crystal & symmetry & case & method & result & expt. \\
\hline
AuFeTe2 & Cm & - & PBEsol & lattice constant a 7.280 Å; lattice constant b 4.304 Å; lattice constant c 7.236 Å; density 7.837 g/cm³; mean distance to the nearest neighbour 2.536 Å; β of the conventional cell 108.3 ° & - \\
ordered Zn$_{0.5}$Cd$_{0.5}$Se$_{0.25}$Te$_{0.75}$ & R3m, rhombohedral & - & PBE & lattice constant a 4.450 Å; lattice constant c 43.70 Å; density 5.434 g/cm³; mean distance to the nearest neighbour 2.655 Å; shortest distance from Cd to its first shell of neighbours 2.710 Å; longest distance from Cd to its first shell of neighbours 2.864 Å & - \\
Au1 F4 Na1 & I4/mcm, tetragonal & -1% biaxial strain in the (110) plane & PBE & lattice constant a 5.796 Å; lattice constant c 10.59 Å; density 5.529 g/cm³; mean distance to the nearest neighbour 2.051 Å; shortest distance from Na to its first shell of neighbours 2.488 Å; longest distance from Na to its first shell of neighbours 2.506 Å & unstrained Au1 F4 Na1 (KBrF4 type, I4/mcm): a = 5.64, c = 10.49 Å (X-ray powder diffraction), density 5.88 g/cm³ (powder, X-ray density) \\
Mg1 O6 Zn5 & Cm, monoclinic & -2.4% uniaxial strain along [100] & PBE & lattice constant a 16.63 Å; lattice constant b 3.323 Å; lattice constant c 5.302 Å; density 5.070 g/cm³; mean distance to the nearest neighbour 1.989 Å; shortest distance from Mg to its first shell of neighbours 1.976 Å & - \\